At the DFT-r2SCAN level, monoclinic Al4Ga2Ca3 (C2/m, No. 12) shows a resistivity times mean free path along worst axis of 44.3 ×10⁻¹⁶ Ω m².
At the DFT-r2SCAN level, orthorhombic ThLa3N4 (Cmmm, No. 65) shows a resistivity times mean free path along worst axis of 24.7 ×10⁻¹⁶ Ω m².
At the DFT-r2SCAN level, hexagonal Al5InSr3Ba2 (P-6m2, No. 187) shows a resistivity times mean free path along worst axis of 33.4 ×10⁻¹⁶ Ω m².
At the DFT-r2SCAN level, tetragonal AgMgBa4 (P4/mmm, No. 123) shows a resistivity times mean free path along worst axis of 139 ×10⁻¹⁶ Ω m² and a spin polarisation of current of 6 %.
At the DFT-r2SCAN level, orthorhombic MnCrAs2 (Pmma, No. 51) shows a resistivity times mean free path along worst axis of 23.5 ×10⁻¹⁶ Ω m² and a spin polarisation of current of 66 %.
According to r²SCAN+rVV10, tetragonal BiIn2Zn (P4/mmm, No. 123) has a resistivity times mean free path along worst axis of 13.7 ×10⁻¹⁶ Ω m².
According to DFT-r2SCAN, monoclinic Zn6Au3Rh (P21/m, No. 11) has a resistivity times mean free path along worst axis of 19.0 ×10⁻¹⁶ Ω m².
According to DFT-r2SCAN, tetragonal Ga5AuLa (P4/mmm, No. 123) has a resistivity times mean free path along worst axis of 22.8 ×10⁻¹⁶ Ω m².
At the r²SCAN+rVV10 level, Ag4AuTe5 (I4/m) shows a resistivity times mean free path along worst axis of 17.1 ×10⁻¹⁶ Ω m².
At the DFT-r2SCAN level, Zr10In3Bi3 (P-62m) shows a resistivity times mean free path along worst axis of 38.3 ×10⁻¹⁶ Ω m².
At the DFT-r2SCAN level, orthorhombic PdSr2 (Pnma, No. 62) shows a resistivity times mean free path along worst axis of 51.1 ×10⁻¹⁶ Ω m².
At the DFT-r2SCAN level, tetragonal Ir5Nb4Zr (P4/mmm, No. 123) shows a resistivity times mean free path along worst axis of 9.11 ×10⁻¹⁶ Ω m².
According to DFT-r2SCAN, orthorhombic GaRhMg3 (Pmmn, No. 59) has a resistivity times mean free path along worst axis of 13.9 ×10⁻¹⁶ Ω m².
According to DFT-r2SCAN, Ti2PdAu (P4/mmm) has a resistivity times mean free path along worst axis of 9.34 ×10⁻¹⁶ Ω m².
At the DFT-r2SCAN level, SrMgAgSn2 (I-4m2) shows a resistivity times mean free path along worst axis of 34.7 ×10⁻¹⁶ Ω m².
At the DFT-r2SCAN level, Y2AgSn3 (Fmmm) shows a resistivity times mean free path along worst axis of 31.0 ×10⁻¹⁶ Ω m².